Calculated properties

hexagonal CoMn$_3$MoN$_5$ (P6$_3$mc) (compare: mixture) was studied in DFT-LDA, where its volume in the local-density approximation equals 8.29 Å^3/atom, its LDA-calculated formation enthalpy ΔH$_f$ at 0 K equals -0.452 eV/atom and its largest atomic magnetic moment in the local density approximation equals 2.20 μ_B.

Within r2SCAN+rVV10, triclinic AlAuB$_4$Cd$_4$F$_{28}$ (P$\bar{1}$) is found to have a volume of 12 Å^3/atom.

Within r2SCAN+rVV10, the orthorhombic AlP (010) surface (Pbam) (against: water) is found to have an ionization energy (IE) calculated with a semilocal XC functional of 5.92 eV and an electron affinity χ from a semilocal functional of 3.72 eV.

Within r2SCAN meta-GGA, the (10-14) surface of Ti3Ir2AlB4 (P63/mmc) is found to have a WF of 4.3 eV.

The (100) surface of Ac2Ni2Ga (Immm) (no spin) was studied in r2SCAN meta-GGA, where its WF equals 2.2 eV.

orthorhombic GeP$_3$RbSiSn (Cmc2$_1$) was studied in HSE06 hybrid DFT, where its computed band gap equals 1.8 eV.

Within DD-r2SCANH with spin-orbit coupling, β′-MoO$_3$ (P2$_1$/c) is found to have a DD-r²SCANH E$_g$(min. direct) − E$_g$(fundamental) of 0.00 eV.

Within a fit to the RPA's screening (on r2SCAN's bands), cubic BiKTe$_2$ (Fd$\bar{3}$m) is found to have a screening wavenumber of 1.11 Å⁻¹.

KTh2(PO4)3 (C2/c) was studied in r2SCAN meta-GGA, where its shear modulus G equals 49 GPa and its Young's modulus (Y) equals 124 GPa.

Within r2SCAN+rVV10, the tetragonal N$_2$TeZr$_2$ (001) surface (I4/mmm) (remark: may be polar) is found to have an E$_{surf}$ of 1.6 J/m².

Within r2SCAN meta-GGA, tetragonal Cu$_2$HfK$_2$Te$_4$ (P4$_2$/mcm) is found to have a shear modulus G of 12 GPa and a Young's modulus (Y) of 32 GPa.

OsSeS (Pca21) was studied in r2SCAN meta-GGA, where its volume equals 16 Å^3/atom.